DFT results

We ran DFT (PBE) on delta-titanium(II) hydride in Fm3̄m, cubic and found that its lattice constant a is 4.422 Å, its density is 3.831 g/cm³, its mean distance to the nearest neighbour is 1.915 Å and its shortest distance between two atoms is 1.915 Å. In the lab, it shows a = 4.461 Å (fcc, made under electron beam, 1 Mrad/s, X-ray diffraction) and a density of 3.752 g/cm³ (fcc). We ran PET-MAD-S 1.6 (machine-learned potential) on the hexagonal ordered Zr₀.₂₅Ti₀.₇₅(0001) surface in P6₃/mmc, hexagonal (9.4 Å thick layer) and found that its surface energy is 2.08 J/m2.